Simulation summary

Indium at the tin position in Cu2ZnSnS4 (P-42c, No. 112) (1 in 4) was studied in SCAN+rVV10 (remark: doubtful: it includes the strain energy of another functional's geometry), where its substitution energy equals -0.53 eV.

Within PBEsol, a neutral In-on-Au antisite in Au4In (C2/m) (30-atom cell, Au-rich) is found to have a formation energy of 0.40 eV.